Simulation summary

Formula  Symmetry  System  Functional  Result
VTiSn2C4  P3m1  on the lattice of HfTiSn2C4  r²SCAN  mean distance to the closest neighbouring atom 2.082 Å; mean distance between the vanadium site and the 4 closest atoms 2.063 Å
HfNbCr4  F-43m  ε_biax = +3% in the (110) plane, all other strains zero  r²SCAN  mean distance to the closest neighbouring atom 2.633 Å; distance from hafnium to the closest atom in its first coordination shell 2.919 Å; longest center-to-vertex distance in the Hf coordination polyhedron 3.107 Å
Lu2Si2O7  C2/m  ε_biax = +3% in the (100) plane, all other strains zero  r²SCAN  mean distance to the closest neighbouring atom 1.756 Å; distance from silicon to the closest atom in its first coordination shell 1.635 Å; longest center-to-vertex distance in the Si coordination polyhedron 1.653 Å
BaAl2O4  Ama2  ε_biax = +2% in the (001) plane, all other strains zero  r²SCAN  mean distance to the closest neighbouring atom 1.916 Å; distance from oxygen to the closest atom in its first coordination shell 1.762 Å; longest center-to-vertex distance in the O coordination polyhedron 1.765 Å
Hf3TaO  Pm-3m  under uniaxial strain of +4.5% in the [110] direction, other dimensions fixed  r²SCAN  mean distance to the closest neighbouring atom 2.422 Å; distance from hafnium to the closest atom in its first coordination shell 2.218 Å; longest center-to-vertex distance in the Hf coordination polyhedron 2.268 Å
Sr2ZnO2Br2  C2/m  ε_biax = +1% in the (100) plane, all other strains zero  r²SCAN  mean distance to the closest neighbouring atom 2.377 Å; distance from oxygen to the closest atom in its first coordination shell 1.793 Å; longest center-to-vertex distance in the O coordination polyhedron 1.793 Å
MoRu  Pmma  same cell size and shape as MoPt  GGA-PBEsol  mean distance to the closest neighbouring atom 2.716 Å; mean distance between the ruthenium site and the 12 closest atoms 2.764 Å
LiSmS2  R-3m  +1.12% shear strain between [0001] and [11-20]  GGA-PBEsol  mean distance to the closest neighbouring atom 2.710 Å; distance from lithium to the closest atom in its first coordination shell 2.697 Å; longest center-to-vertex distance in the Li coordination polyhedron 2.739 Å
AlBN2  R3m  +1.6% uniaxial strain along [0001], other dimensions held  r²SCAN  mean distance to the closest neighbouring atom 1.654 Å; distance from aluminum to the closest atom in its first coordination shell 1.808 Å; longest center-to-vertex distance in the Al coordination polyhedron 1.899 Å
InGa5NPBi4  Pmm2  same cell size and shape as InGa5NPSb4  r²SCAN  mean distance to the closest neighbouring atom 2.329 Å; mean distance between the bismuth site and the 4 closest atoms 2.695 Å
Ta2O5  Cmmm  +1.5% shear strain between [001] and [100]  r²SCAN  mean distance to the closest neighbouring atom 1.933 Å; distance from oxygen to the closest atom in its first coordination shell 1.899 Å; longest center-to-vertex distance in the O coordination polyhedron 2.205 Å
FeGa3  P42/mnm  same cell size and shape as OsGa3  r²SCAN  mean distance to the closest neighbouring atom 2.463 Å; mean distance between the iron site and the 9 closest atoms 2.566 Å